{"formula": "CrK2RbF6", "sg": "Fm-3m, no. 225", "xc": "PBE+U", "largest spin moment on one atom [μB]": 2.910}